ScZrCS (P63mc) | DFT (r2SCAN) | magnitude of e²qQ/h at the Zr site 0.253 MHz | Zr NQR frequency ν_NQR (highest line) 0.076 MHz | Vzz(C) 0.47 ×10²¹ V/m² | carbon electric field gradient (EFG) asymmetry parameter 0.00 | Vzz(S) 2.11 ×10²¹ V/m² | sulfur electric field gradient (EFG) asymmetry parameter 0.00
C10H9ClCuN2O5 (C2/m) | r2SCAN+rVV10 | magnitude of e²qQ/h at the Cu site 29.2 MHz | Cu NQR frequency ν_NQR (highest line) 14.6 MHz | Vzz(Cl) 0.34 ×10²¹ V/m² | chlorine electric field gradient (EFG) asymmetry parameter 0.63 | magnitude of e²qQ/h at the Cl site 0.677 MHz | Cl NQR frequency ν_NQR (highest line) 0.360 MHz
Hf2N6Sc3Ta (C2/m) | DFT (r2SCAN) | magnitude of e²qQ/h at the Ta site 116 MHz | Ta NQR frequency ν_NQR (highest line) 22.8 MHz
CuGe2SrZn (I-4m2) | DFT (r2SCAN) | magnitude of e²qQ/h at the Cu site 7.26 MHz | Cu NQR frequency ν_NQR (highest line) 3.63 MHz | Vzz(Zn) -2.22 ×10²¹ V/m² | zinc electric field gradient (EFG) asymmetry parameter 0.00 | magnitude of e²qQ/h at the Zn site 6.56 MHz | Zn NQR frequency ν_NQR (highest line) 1.97 MHz
Na2O4S-V | DFT (r2SCAN) | magnitude of e²qQ/h at the S site 0.577 MHz | S NQR frequency ν_NQR (highest line) 0.295 MHz | Vzz(O) 13.5 ×10²¹ V/m² | oxygen electric field gradient (EFG) asymmetry parameter 0.10 | magnitude of e²qQ/h at the O site 8.38 MHz | O NQR frequency ν_NQR (highest line) 2.51 MHz
C32H24N2O2 (P-1) | r2SCAN+rVV10 | magnitude of e²qQ/h at the N site 4.88 MHz | N NQR frequency ν_NQR (highest line) 3.97 MHz
NiTi2Zn3 (P6/mmm) | DFT (r2SCAN) | magnitude of e²qQ/h at the Zn site 18.6 MHz | Zn NQR frequency ν_NQR (highest line) 5.33 MHz
CrNa3Sc3Se8 (R-3m) | DFT (r2SCAN) | magnitude of e²qQ/h at the Sc site 3.24 MHz | Sc NQR frequency ν_NQR (highest line) 0.679 MHz | Vzz(Cr) -1.68 ×10²¹ V/m² | chromium electric field gradient (EFG) asymmetry parameter 0.00 | magnitude of e²qQ/h at the Cr site 6.09 MHz | Cr NQR frequency ν_NQR (highest line) 3.04 MHz